Relaxed structures from a DFT study of chd adsorbed on Rh(111) precovered with 1.9 acac per nm²

They can include metastable forms and reference structures, such as a clean host or a free molecule. Learned potentials proposed many of the starting structures, and made any amorphous part.

A slab (C21H29O6Rh100), relaxed in rev-vdW-DF2 with the first 50 atoms held:
156
Lattice="13.4753 0 0 -6.7377 11.67 0 0 0 25" pbc="T T F"
Rh 0 1.556 6
Rh 2.695 1.556 6
Rh 5.39 1.556 6
Rh 8.085 1.556 6
Rh 10.78 1.556 6
Rh -1.347 3.89 6
Rh 1.348 3.89 6
Rh 4.043 3.89 6
Rh 6.738 3.89 6
Rh 9.433 3.89 6
Rh -2.695 6.224 6
Rh 0 6.224 6
Rh 2.695 6.224 6
Rh 5.39 6.224 6
Rh 8.085 6.224 6
Rh -4.043 8.558 6
Rh -1.347 8.558 6
Rh 1.348 8.558 6
Rh 4.043 8.558 6
Rh 6.738 8.558 6
Rh -5.39 10.892 6
Rh -2.695 10.892 6
Rh 0 10.892 6
Rh 2.695 10.892 6
Rh 5.39 10.892 6
Rh 1.348 0.778 8.2
Rh 4.043 0.778 8.2
Rh 6.738 0.778 8.2
Rh 9.433 0.778 8.2
Rh 12.128 0.778 8.2
Rh 0 3.112 8.2
Rh 2.695 3.112 8.2
Rh 5.39 3.112 8.2
Rh 8.085 3.112 8.2
Rh 10.78 3.112 8.2
Rh -1.347 5.446 8.2
Rh 1.348 5.446 8.2
Rh 4.043 5.446 8.2
Rh 6.738 5.446 8.2
Rh 9.433 5.446 8.2
Rh -2.695 7.78 8.2
Rh 0 7.78 8.2
Rh 2.695 7.78 8.2
Rh 5.39 7.78 8.2
Rh 8.085 7.78 8.2
Rh -4.043 10.114 8.2
Rh -1.347 10.114 8.2
Rh 1.348 10.114 8.2
Rh 4.043 10.114 8.2
Rh 6.738 10.114 8.2
Rh -2.692 9.34 10.344
Rh 1.344 11.661 10.342
Rh 2.687 0.001 10.351
Rh 10.785 0.002 10.367
Rh 1.34 2.334 10.366
Rh 6.732 2.335 10.354
Rh 9.421 2.326 10.397
Rh 12.125 2.324 10.382
Rh 4.035 2.361 10.366
Rh 0.006 4.681 10.357
Rh 2.709 4.676 10.395
Rh 5.399 4.669 10.368
Rh 8.072 4.655 10.407
Rh 10.775 4.653 10.375
Rh -4.044 7.007 10.365
Rh -1.343 7.023 10.365
Rh 1.358 7.012 10.364
Rh 4.045 7.005 10.357
Rh 6.742 7.02 10.376
Rh -5.389 9.342 10.353
Rh 2.693 9.321 10.39
Rh 5.402 9.329 10.392
Rh -6.725 11.669 10.397
Rh -1.362 11.668 10.362
Rh -0.004 9.349 10.452
Rh 5.343 1.546 12.547
Rh 8.117 1.506 12.522
Rh 2.691 1.551 12.508
Rh 1.359 3.921 12.495
Rh -2.688 6.198 12.494
Rh -0.004 6.225 12.5
Rh 5.409 6.226 12.49
Rh 8.082 6.212 12.511
Rh -2.702 10.915 12.497
Rh 2.731 10.901 12.512
Rh 5.374 10.911 12.516
Rh 0.012 1.549 12.594
Rh -1.297 3.908 12.587
Rh 4.035 3.892 12.605
Rh 9.42 3.89 12.579
Rh 2.704 6.269 12.599
Rh -4.009 8.504 12.579
Rh -1.38 8.547 12.606
Rh 4.063 8.553 12.614
Rh 6.746 8.56 12.602
Rh -5.422 10.881 12.638
Rh -0.002 10.935 12.575
Rh 10.799 1.6 12.672
Rh 6.717 3.878 12.691
Rh 1.322 8.583 12.696
O 7.184 0.629 14.265
C -4.06 9.696 14.413
C 6.111 1.492 14.486
O 9.599 3.419 14.548
H 2.516 10.782 14.515
C 10.718 2.667 14.623
C 6.592 2.894 14.622
O 4.446 4.021 14.639
C 2.82 7.055 14.619
C -3.322 8.438 14.641
O -1.988 8.496 14.592
O 7.095 8.979 14.583
H -3.405 10.578 14.579
O 0.16 1.883 14.668
C -1.543 3.559 14.669
C 1.48 7.619 14.706
C 3.92 8.045 14.665
C -5.486 9.963 14.695
C 5.75 4.029 14.848
C 1.25 9.023 14.816
H 0.637 6.944 14.899
H 4.894 7.598 14.9
H 7.615 2.976 15.015
C -0.23 3.062 14.983
H -1.779 4.533 15.12
H 2.996 6.058 15.056
H 0.228 9.325 15.064
H -3.519 6.362 15.197
H 6.028 6.138 15.273
C 2.343 9.953 15.269
H 1.744 3.801 15.448
H -1.783 11.58 15.379
C 5.156 0.978 15.543
H 9.657 1.029 15.534
H 4.214 1.545 15.533
C -3.886 7.351 15.522
H 8.493 7.353 15.512
H 4.51 9.954 15.488
H 11.445 0.84 15.572
C 3.666 9.252 15.556
C 10.614 1.552 15.651
C 6.291 5.156 15.693
H 6.655 11.312 15.716
H 1.623 0.152 15.758
C 0.714 3.876 15.831
H 7.382 5.091 15.791
C -5.787 10.955 15.79
H 0.406 4.926 15.903
H 1.99 10.522 16.148
H 5.624 1.089 16.539
H -3.527 7.522 16.553
H 3.648 8.879 16.603
H 10.639 2.01 16.659
H 5.833 5.088 16.696
H 0.708 3.443 16.848
H -5.661 10.437 16.76
